Computed values

We ran PBEsol+U on Cu2MgSSe3Si (No. 8) and found that its reciprocal of the direction-averaged inverse hole effective mass is 0.398 m_0.
When cyclododecasulfur (S) (at a pressure of 6 GPa) is calculated with r2SCAN+D3(BJ) (remark: doubtful), the reciprocal of the direction-averaged inverse hole effective mass is 0.990 m_0.
When PtS (No. 131) is calculated with rSCAN (remark: doubtful), the reciprocal of the direction-averaged inverse hole effective mass is 0.442 m_0.
We ran TASK on C7H6N4Te (No. 2) (remark: doubtful) and found that its reciprocal of the direction-averaged inverse hole effective mass is 2.885 m_0.
When MgInGaTe4 (I-4) is calculated with DFT-LDA, the reciprocal of the direction-averaged inverse hole effective mass is 0.221 m_0.
We ran N12 on BiCa2InS5 (No. 36) (at a pressure of 6 GPa) and found that its reciprocal of the direction-averaged inverse hole effective mass is 0.676 m_0.
We ran SCAN on La3Au3Bi2AsH3 (R3) and found that its reciprocal of the direction-averaged inverse hole effective mass is 0.138 m_0.
When Al6As7B (No. 160) is calculated with GGA-PBEsol, the reciprocal of the direction-averaged inverse hole effective mass is 0.177 m_0.
When GeO5Sr3 (No. 215) is calculated with GGA-PBEsol (remark: doubtful), the reciprocal of the direction-averaged inverse hole effective mass is 1.390 m_0.
We ran r2SCAN+D3(BJ) on C3H7NO2 (P-1) (at 2 GPa) (remark: doubtful: two programs disagree under rVV10) and found that its reciprocal of the direction-averaged inverse hole effective mass is 3.638 m_0.
When C5H5BrClN (No. 29) (at a pressure of 1 GPa) is calculated with r2SCAN+D3(BJ) (remark: doubtful), the reciprocal of the direction-averaged inverse hole effective mass is 3.668 m_0.
When ordered CuAlSeTe0.5S0.5 (No. 1) is calculated with r²SCAN, the reciprocal of the direction-averaged inverse hole effective mass is 0.465 m_0.
When HgInTeI (P3m1) (+0.8% biaxial strain in the (0001) plane) is calculated with MGGAC, the reciprocal of the direction-averaged inverse hole effective mass is 0.409 m_0.
We ran rVV10 on C2H6N10O2 (No. 2) ((001) plane strained biaxially by +2%, remaining dimensions unchanged) (remark: doubtful: two programs disagree under rVV10) and found that its reciprocal of the direction-averaged inverse hole effective mass is 5.884 m_0.
When AlLaO6P2 (No. 166) (at a pressure of 15 GPa) is calculated with r²SCAN (remark: doubtful), the reciprocal of the direction-averaged inverse hole effective mass is 2.773 m_0.
We ran r2SCAN+rVV10 on CaPtO3 (P63mc) and found that its reciprocal of the direction-averaged inverse hole effective mass is 1.806 m_0.